First-principles data

compound & symmetry & functional & remark & E$_f$ [eV atom⁻¹] & observed \\
\hline
PtZrSe3Te & P3m1 & rev-vdW-DF2 & - & -0.8 & - \\
Mg$_3$BeSeTe$_3$ & No. 25 & r²SCAN & - & -1.0 & - \\
KNaHOCl & Pm & MACE-MPA-0 (machine-learned potential) & - & -1.7 & - \\
TiTaWMo & No. 35 & HSE06 & - & 0.0 & - \\
TiNbSiC & No. 164 & r²SCAN & - & -0.8 & - \\
NaGaGeSe$_2$S$_2$ & No. 5 & HSE06 & - & -0.7 & - \\
Cu2ZnCl4 & I-42m & r²SCAN & - & -0.9 & - \\
MoCoSi & No. 189 & SCAN & doubtful: it includes the strain energy of another functional's geometry & -0.4 & - \\
Mg$_5$ZnS$_3$Se$_3$ & No. 146 & LDA & - & -1.2 & - \\
Al$_2$In$_2$SnO$_8$ & No. 12 & PBEsol & - & -2.2 & - \\
Mg4SiGeO8 & F-43m & r²SCAN & - & -2.8 & - \\
TaNb$_2$Sb$_3$ & No. 109 & revTPSS & doubtful: it includes the strain energy of another functional's geometry & -0.2 & - \\
TiV$_2$Mo$_9$ & No. 71 & HSE06 & - & -0.1 & - \\
MgHfN$_2$ & No. 156 & SevenNet-0 (machine-learned potential) & - & -1.4 & - \\
BaAgCuZn & No. 160 & r²SCAN & - & -0.1 & - \\
RbIn$_2$ & No. 74 & PBEsol & - & -0.1 & - \\
Ti2CuPtGa2 & P-6m2 & HSE06 & doubtful: it includes the strain energy of another functional's geometry & -0.6 & - \\
ZrNbCSi & P-3m1 & PBEsol & - & -0.7 & - \\
BaS$_3$ & No. 12 & PBEsol & - & -1.0 & - \\
MoRh2Zn & P4/mmm & r2SCAN+SOC & - & -0.3 & - \\
Ag$_2$CdHfS$_2$Te$_2$ & No. 42 & PBEsol & - & -0.5 & - \\
Na2MoO2Se2 & C2/c & HSE06 & doubtful: it relaxed to a cell whose proportions differ from the given one's by over 8% & -1.4 & - \\
ordered Ti$_{0.2}$Zr$_{0.8}$ & No. 87 & r²SCAN & - & 0.1 & - \\
chalcopyrite ZnGeAs$_2$ & No. 122 & WC & doubtful: it includes the strain energy of another functional's geometry & -0.1 & formation enthalpy -73.2 kJ/mol \\
BaZnOTe & No. 156 & PBEsol & - & -1.6 & - \\
Cs$_2$Rb$_2$BeAs$_2$ & No. 166 & HSE06 & - & -0.5 & - \\
nitratine (NaNO$_3$) & No. 167 & LDA & doubtful: it includes the strain energy of another functional's geometry & -1.3 & formation enthalpy -467 kJ/mol (298 K) \\
Y$_3$PdHg$_2$ & No. 164 & PET-OMAD-S (machine-learned potential) & - & -0.7 & - \\
Al5N2P2Sb & R3m & r2SCAN+SOC & - & -0.5 & - \\
La$_4$NiIn$_3$ & No. 25 & MACE-MPA-0 (machine-learned potential) & - & -0.4 & - \\
BaSbAsBi & No. 8 & vdW-DF-cx & doubtful: it includes the strain energy of another functional's geometry & -0.5 & - \\
TaNb2W3 & P4/mmm & HSE06 & - & -0.1 & - \\